Computed values

[r2SCAN+rVV10] tetragonal Cd3ZnS4 (I-42m, tetragonal): r2SCAN-BTE phonon thermal conductivity at 300 K, maximised over all directions = 8.29 W/mK
[r2SCAN] Al8BiAs7 (F-43m): r2SCAN-BTE phonon thermal conductivity at 300 K, maximised over all directions = 37.71 W/mK, lattice thermal conductivity enhancement on isotopic purification at 300 K (r2SCAN) = 0 %
[r2SCAN] monoclinic Cd2Si2SbAs3 (C2, monoclinic): r2SCAN-BTE phonon thermal conductivity at 300 K, maximised over all directions = 6.22 W/mK
[r2SCAN] Sr2ErBiO6 (P21/c): r2SCAN-BTE phonon thermal conductivity at 300 K, maximised over all directions = 4.11 W/mK
[r2SCAN] MgCdZn2O4 (Pc), temperature: 300: r2SCAN-BTE phonon thermal conductivity at 300 K, maximised over all directions = 12.70 W/mK, lattice contribution to the thermal conductivity at 300 K (directional average, single isotope per element, r2SCAN + BTE) = 11.32 W/mK, four-phonon contribution to the total scattering rate of heat-carrying phonons at 300 K (BTE, r2SCAN) = 8.4 %, MFP below which phonons contribute 50% of κ_lat at 300 K (r²SCAN, BTE) = 107.3 nm, lattice thermal conductivity along the a axis at 300 K from the Boltzmann transport equation with r2SCAN = 10.81 W/mK, phonon thermal conductivity along b at 300 K from r²SCAN Boltzmann transport calculations = 9.23 W/mK
[r2SCAN+rVV10] rhombohedral ErSiO (R-3m, rhombohedral): r2SCAN-BTE phonon thermal conductivity at 300 K, maximised over all directions = 19.05 W/mK
[r2SCAN] orthorhombic RbGe3As3 (Pnma, orthorhombic): r2SCAN-BTE phonon thermal conductivity at 300 K, maximised over all directions = 4.52 W/mK
[r2SCAN+rVV10] orthorhombic Na2PdS2 (Cmc21, orthorhombic): r2SCAN-BTE phonon thermal conductivity at 300 K, maximised over all directions = 6.04 W/mK